Calculated properties

wurtzite CdSe (space group P63mc) was studied in HSE, where its calculated width of the largest electronic gap close to E_F equals 1.565 eV and its calculated E_LUMO − E_HOMO equals 1.565 eV. Experiment gives it a band gap of 1.7 eV (hexagonal).

Within r2SCAN+rVV10, the (001) facet of ScSe2 (space group C2/m) (10.4 Å film) is found to have a calculated band gap of 1.33 eV.

Mg6RhAg (space group I4/mmm) was studied in rev-vdW-DF2, where its N(E) within ~0.2 eV of E_F equals 0.321 states/eV per atom.

Within HSE, a (101) thin film of CaGe3 (about 13 Å thick, with Si for the outermost Ge) is found to have an electron work function of 4.17 eV.

Within GGA-PBEsol, the (100) facet of Ca6AuAg (space group I4/mmm) (10.4 Å film) is found to have a specific surface energy of 0.57 J/m^2.

The neutral Nb vacancy (VNb) in Nb2Cr3Al (space group R-3m) (24-atom cell) was studied in r²SCAN, where its average displacement of first-nearest-neighbor atoms away from the defect site equals -0.003 Å and its largest host-atom relaxation distance equals 0.040 Å.

SrMg2Pt (space group R3m) was studied in r2SCAN+SOC, where its N(E) within ~0.4 eV of E_F equals 0.518 states/eV per atom.

CoMg2In2 (space group P4/mmm) was studied in r²SCAN, where its crystallographic density D_x equals 4.906 g cm⁻³, its mean distance to the closest neighbouring atom equals 2.617 Å, its length of lattice vector a equals 4.885 Å, its cell parameter along the c axis equals 4.782 Å, its mean In–neighbor distance (2 nearest neighbors) equals 2.443 Å and its mean Mg–neighbor distance (2 nearest neighbors) equals 2.905 Å.

Within MS-PBEl, Ti4CoNiAl5 (space group Pm) is found to have an average volume per atom of 15.4 Å3/atom.

Within r²SCAN, the (110) facet of VWFe2 (space group P4/mmm) (5.8 Å film) (remark: doubtful) is found to have a N(E) within ~0.2 eV of E_F of 0.882 states/eV per atom, a spin polarization near E_F of -32.08 % and a largest single-site spin moment (m_max) of 2.220 μ_B.

A neutral La antisite on the In site (LaIn) in La2Zn2In (space group P4/mbm) (30-atom cell, from the pure elements) was studied in HSE (remark: doubtful: it includes the strain energy of another functional's geometry), where its E_form equals 1.67 eV.

Within r²SCAN, the (110) surface of BaCaAu2 (space group Fm-3m) (8.0 Å film) is found to have a specific surface energy of 0.51 J/m^2.

Ge incorporated on the In sublattice (GeIn) in Ti3In (space group Pm-3m) (1 in 8) was studied in HSE, where its N(E) within ~0.4 eV of E_F equals 0.867 states/eV per atom.

The (101) facet of ScV2 (space group I4/mmm) (9.0 Å film) was studied in HSE, where its calculated band gap equals 0.00 eV.

Vanadium incorporated on the Nb sublattice in 2H-NbS2 (space group P63/mmc) (1 in 8) was studied in rVV10, where its N(E) within ~0.4 eV of E_F equals 0.629 states/eV per atom, its spin polarization near E_F equals -5.03 % and its largest single-site spin moment (m_max) equals 1.137 μ_B.

Within SevenNet-l3i5 (machine-learned potential), TiCr3CuTe8 (space group R3m) is found to have a bulk modulus of 34 GPa.